First-principles data

Ga/F co-substituted tetragonal ZrO$_2$ of space group P42/nmc, with Ga on 6.25% of cation sites and F on 3.12% of anion sites, stress-free, one quasi-random Zr30Ga2O62F2 cell | PBEsol (remark: the same calculation in r2SCAN+rVV10 missed its lab check) | average clamped static dielectric constant 42.4 | lowest eigenvalue of the clamped static dielectric tensor 19.0 | intermediate principal component of the static permittivity tensor (clamped) 43.5 | ε$_{max}$^S (static, largest principal value) 64.6